## bare MgO(100), surface O atom (bonded to 5 Mg, and to Ga of the adsorbate; 0.2 Å above the adsorbate-free surface's top heavy atom) beside intact adsorbed GaEt3, coverage 0.71 per nm²
r2SCAN+rVV10 results
shortest bond length O-Mg: 2.15 Å
longest bond length O-Mg: 2.33 Å
bond length O-Ga (to the adsorbate): 2.06 Å